DFT results

transition-state theory on rev-vdW-DF2//r²SCAN+rVV10 (no better than guessing on published processes) predicts that the initial uptake of MoOCl4 with no inhibitor on natively oxidized Cu (modeled by Cu₂O(100), 5.6 μ-OH/nm²) vs amorphous SiO₂ (4.1 OH/nm²) (precursor at 10 Pa) (remark: this method missed its lab check on sticking probabilities; first steps on ideal surfaces, not a film's selectivity; one patch of a glass that a learned potential made; the slab has a lower form; this approach missed its lab check on selectivity; uptake on oxidised Cu may be too high) has a decades of uptake selectivity, oxidised Cu over SiO₂, at 250 °C of 2.3, a decades of uptake selectivity, oxidised Cu over SiO₂, at 400 °C of 2.9 and a decades of uptake selectivity, oxidised Cu over SiO₂, at 550 °C of 3.2.